Computed values

r2SCAN gives B1 InSe(311) an E_surf of 0.18 J m-2. r2SCAN gives CuYSi2(131) [Cmcm] an E_surf of 0.99 J m-2. r2SCAN+rVV10 predicts that PdTiZr(102) [P4/nmm] has an E_surf of 2.09 J m-2. r2SCAN+U+rVV10 predicts that the (001) surface of K2NiF4-type Rb2MgF4 [I4/mmm] has an E_surf of 0.24 J m-2. r2SCAN gives the (2-1-12) surface of PbSb2O6-type SrSb2O6 [P-31m] an E_surf of 1.08 J m-2. r2SCAN gives Cu18MgSr17P18(02-21) [P-3m1] an E_surf of 0.95 J m-2. r2SCAN gives the (201) surface of Ti2Cr2C3 [C2/m] an E_surf of 2.26 J m-2. r2SCAN gives Ga4Co2Mn(100) [P4/mmm] an E_surf of 1.48 J m-2. r2SCAN gives InBe2Hf2(210) [P4/mbm] an E_surf of 2.17 J m-2. r2SCAN predicts that Zn2Pd2Ba(112) [I4/mmm] has an E_surf of 0.77 J m-2. r2SCAN+U+rVV10 predicts that the (120) surface of NdFeO3 [Pnma] has an E_surf of 1.71 J m-2. r2SCAN+rVV10 predicts that the (60-1) surface of Sr19Al9N9 [C2/m] has an E_surf of 0.80 J m-2. r2SCAN+rVV10 predicts that BiSb15Br48(31-1) [Cm] has an E_surf of 0.16 J m-2. r2SCAN gives the (221) surface of V2WMo [F-43m] an E_surf of 3.25 J m-2. r2SCAN+rVV10 gives TiSeBr(10-1) [P2_1/m] an E_surf of 0.27 J m-2. r2SCAN gives Pd6NbZr(113) [P4/mmm] an E_surf of 1.64 J m-2. r2SCAN gives Co9Lu2Ca(01-18) [R-3m] an E_surf of 1.88 J m-2. r2SCAN gives AlFe3Mn4(10-2) [Cm] an E_surf of 1.89 J m-2. r2SCAN+rVV10 gives C2H4O2SeS(11-2) [Pc] (remark: may be polar) an E_surf of 0.33 J m-2. r2SCAN gives the (100) surface of Li3Nd3Mo2O12 [Ia-3d] an E_surf of 1.24 J m-2. r2SCAN+rVV10 predicts that Cd3Cs2Te4(001) [Ibam] (remark: may be polar) has an E_surf of 0.70 J m-2. r2SCAN gives Ni2Sc3(20-1) [P-1] (nonmagnetic calculation) an E_surf of 1.39 J m-2. r2SCAN predicts that Ga2MgGeN4(120) [Pmn2_1] has an E_surf of 1.87 J m-2. r2SCAN predicts that AlMg2Tm3(001) [Cmmm] has an E_surf of 1.20 J m-2. r2SCAN predicts that Ni4BiO8(0001) [R-3m] has an E_surf of 0.30 J m-2. r2SCAN+rVV10 gives CuBi2KS4(130) [Cmc2_1] an E_surf of 0.39 J m-2. r2SCAN+rVV10 predicts that SnNi2(11-24) [P6_3/mmc] (nonmagnetic calculation) has an E_surf of 1.53 J m-2. r2SCAN gives CuNb8Mo3O32(01-2) [P1] (remark: may be polar) an E_surf of 0.40 J m-2. r2SCAN predicts that Al4Zr5(10-12) [P6_3/mcm] (remark: perhaps lowered by a distortion) has an E_surf of 1.83 J m-2. r2SCAN+rVV10 predicts that Bi3CaBa(310) [Pnna] (remark: perhaps lowered by a distortion) has an E_surf of 0.58 J m-2. r2SCAN+rVV10 gives Ga2S5(11-1) [C2/m] (remark: perhaps lowered by a distortion) an E_surf of 0.23 J m-2. r2SCAN predicts that SnZn15Ba8O24(100) [Fmm2] has an E_surf of 0.72 J m-2.